formula	space group	system	theory	remark	substitution energy E_sub [eV]
fluorite-type cobalt disilicide	#225	bismuth-on-silicon substitution (BiSi), sublattice concentration 1/16	r²SCAN	-	3.35
BaCaTi2O6	#25	strontium-on-calcium substitution (SrCa), sublattice concentration 1/4	PBEsol	doubtful: it includes the strain energy of another functional's geometry	-0.29
corundum-type indium sulfide	-	mercury-on-indium substitution (HgIn), sublattice concentration 1/12	LDA	-	2.29
Al2InGaP3As	#8	magnesium-on-aluminum substitution (MgAl) (next to 2 As and 2 P), sublattice concentration 1/12	r²SCAN+D3(BJ)-ATM	doubtful	1.17
yttrium nitride (YN)	#194	oxygen-on-nitrogen substitution (ON), sublattice concentration 1/24	MACE-MPA-0 (machine-learned potential)	-	-3.59
hcp cobalt	-	palladium substitutional (PdCo), sublattice concentration 1/36	r²SCAN	doubtful: it includes the strain energy of another functional's geometry	0.34
TiMoS4	#187	phosphorus-on-sulfur substitution (PS) (next to 3 Mo), sublattice concentration 1/16	MACE-MPA-0 (machine-learned potential)	doubtful: it includes the strain energy of another functional's geometry	1.29
SnGeO4	#65	antimony-on-germanium substitution (SbGe), sublattice concentration 1/4	PBE	doubtful	0.94
stannite-type CZTS	-	aluminum-on-tin substitution (AlSn), sublattice concentration 1/4	PBE	-	-1.66
TiSiC2	Cm	N substituting for C (site 3 of 10), 1 in 20	PBE	-	-2.31
Ga5As4Sb	Cm	Te substituting for As (site 3 of 4), 1 in 12	revPBE+D3	doubtful: it includes the strain energy of another functional's geometry	0.57
Ge2Si	#156	antimony-on-silicon substitution (SbSi) (site 3 of 4), sublattice concentration 1/12	PBE	doubtful: it includes the strain energy of another functional's geometry	0.83
In3GaAs4	R3m	Si substituting for Ga, 1 in 4	PBEsol	doubtful	1.05
CdSnSb2	I-42d	Au substituting for Cd, under +0.75% of biaxial strain in the (001) plane, 1 in 8	PBEsol	-	0.26
TiTaC2	#59	hafnium-on-titanium substitution (HfTi), sublattice concentration 1/8	r²SCAN	-	0.12
orthorhombic dicalcium stannide	-	strontium-on-calcium substitution (SrCa) (4-fold site), sublattice concentration 1/16	SevenNet-l3i5 (machine-learned potential)	-	0.19
TaWS2Se2	#156	antimony-on-selenium substitution (SbSe) (next to 3 W), sublattice concentration 1/8	r²SCAN	doubtful: it includes the strain energy of another functional's geometry	2.23
C5Si	P3m1	As substituting for C (site 5 of 5), under +0.75% of biaxial strain in the (0001) plane ({111} on the underlying cubic axes), 1 in 45	PBE+D3(BJ)	doubtful: it includes the strain energy of another functional's geometry	4.14
hcp gold	#194	indium substitutional (InAu), sublattice concentration 1/36	PBEsol	-	-0.86
WMoN2	#156	niobium-on-tungsten substitution (NbW) (site 2 of 2), sublattice concentration 1/8	AM05	doubtful: it includes the strain energy of another functional's geometry	-1.73
Ba2Pd7Hg3O14	#12	platinum-on-palladium substitution (PtPd) (site 4 of 4), sublattice concentration 1/7	PBE	-	-0.20
alpha-cesium antimony chloride	#150	arsenic-on-antimony substitution (AsSb), sublattice concentration 1/4	LDA	-	0.30
Co3NiFe8	#221	indium-on-iron substitution (InFe), sublattice concentration 1/16	r²SCAN	doubtful: it includes the strain energy of another functional's geometry	0.07
NaInS2	#166	selenium-on-sulfur substitution (SeS), sublattice concentration 1/14	MACE-MPA-0 (machine-learned potential)	-	0.16
SrCu4As2	#166	potassium-on-strontium substitution (KSr), sublattice concentration 1/4	PBEsol	-	1.50
MoSeTe	#164	sulfur-on-selenium substitution (SSe), sublattice concentration 1/8	LDA	doubtful: it includes the strain energy of another functional's geometry	-0.62
Al2PAs	#156	germanium-on-phosphorus substitution (GeP), biaxial ε∥ = +1.2% on (0001), doping level 1/9	PBE	-	2.26
HgZnTe2	R3m	Sb substituting for Zn, 1 in 7	LDA	doubtful	1.85
In2GaSb3	#6	germanium-on-antimony substitution (GeSb) (site 2 of 6), sublattice concentration 1/12	PET-OMAD-S (machine-learned potential)	-	0.62
InGaSSe	P3m1	Zn substituting for Ga (next to 1 Ga and 3 S), 1 in 8	PBE+D3(BJ)	-	0.59
β-silicon nitride	#176	oxygen-on-nitrogen substitution (ON) (site 1 of 2), sublattice concentration 1/16	SevenNet-l3i5 (machine-learned potential)	-	-0.73
gallium phosphide (GaP)	#166	silicon-on-phosphorus substitution (SiP), biaxial ε∥ = +0.75% on (0001), doping level 1/14	PBE+D3	doubtful: it includes the strain energy of another functional's geometry	1.23